B2 ScCu (Pm-3m) | GGA-PBEsol | electron-phonon coupling constant λ: 0.422 | 300 K electron mean free path: 4.642 nm
NbWMoNi (F-43m) | r²SCAN (remark: doubtful) | electron-phonon coupling constant λ: 1.113 | 300 K electron mean free path: 1.364 nm
L12 PtCu3, P = 9 GPa | GGA-PBEsol (remark: doubtful) | electron-phonon coupling constant λ: 0.115 | 300 K electron mean free path: 30.55 nm
B2 MgLa | r²SCAN | electron-phonon coupling constant λ: 0.629 | 300 K electron mean free path: 2.924 nm
rock-salt TiN (Fm-3m) | GGA-PBEsol | electron-phonon coupling constant λ: 0.671 | 300 K electron mean free path: 4.350 nm
NbW (Pm-3m) | GGA-PBEsol | electron-phonon coupling constant λ: 0.258 | 300 K electron mean free path: 17.57 nm
purple plague (AuAl2) (Fm-3m), at 10 GPa | GGA-PBEsol | electron-phonon coupling constant λ: 0.306 | 300 K electron mean free path: 20.34 nm
B2 TiRu (Pm-3m), P = 1.5 GPa | r²SCAN | electron-phonon coupling constant λ: 0.129 | 300 K electron mean free path: 37.40 nm
HfNbC2 (P4/nmm), superlattice period 2 + 2 | GGA-PBEsol | electron-phonon coupling constant λ: 0.816
C15 ZrW2 | r²SCAN | electron-phonon coupling constant λ: 0.207 | 300 K electron mean free path: 15.85 nm
CaF2-type NiSi2, P = 15 GPa | GGA-PBEsol | electron-phonon coupling constant λ: 0.259 | 300 K electron mean free path: 14.71 nm
Cu3Al (Pm-3n) | GGA-PBEsol | electron-phonon coupling constant λ: 0.347 | 300 K electron mean free path: 10.48 nm
LaB6 (Pm-3m) | r²SCAN | electron-phonon coupling constant λ: 0.225 | 300 K electron mean free path: 23.89 nm; vs expt.: electron–phonon coupling constant = 0.33 (by McMillan's formula, from superconducting transition temperature)
Al | GGA-PBEsol | electron-phonon coupling constant λ: 0.407 | 300 K electron mean free path: 23.07 nm; vs expt.: electron–phonon coupling constant = 0.39 (by McMillan's formula, from superconducting Tc)
NaTl-type LiZn (Fd-3m), +1.8% [001]/[110] shear strain | GGA-PBEsol | electron-phonon coupling constant λ: 0.424 | 300 K electron mean free path: 11.85 nm
rocksalt ScSb (Fm-3m) | GGA-PBEsol (remark: doubtful) | electron-phonon coupling constant λ: 0.116
HfTiGe2Si2 (F222) | GGA-PBEsol | electron-phonon coupling constant λ: 0.338 | 300 K electron mean free path: 10.35 nm
B2 CoAl (Pm-3m) | GGA-PBEsol | electron-phonon coupling constant λ: 0.064 | 300 K electron mean free path: 63.93 nm
body-centered tetragonal In, biaxial ε∥ = +1%, (110) plane | GGA-PBEsol | electron-phonon coupling constant λ: 0.901 | 300 K electron mean free path: 9.753 nm; vs expt.: unstrained In (I4/mmm): electron–phonon coupling constant = 0.8
cubic Laves phase YRh2 | GGA-PBEsol | electron-phonon coupling constant λ: 0.266 | 300 K electron mean free path: 6.688 nm
C15 TaV2 (Fd-3m) | GGA-PBEsol | electron-phonon coupling constant λ: 0.867 | 300 K electron mean free path: 1.633 nm
delta-AuSn (P63/mmc), biaxial ε∥ = +3%, (11-20) plane | GGA-PBEsol | electron-phonon coupling constant λ: 0.514 | 300 K electron mean free path: 9.923 nm
fcc Ca (Fm-3m), +1.5% shear strain between [001] and [110] | GGA-PBEsol (remark: doubtful) | electron-phonon coupling constant λ: 0.144
ZrOs (Pm-3m) | GGA-PBEsol | electron-phonon coupling constant λ: 0.128 | 300 K electron mean free path: 49.38 nm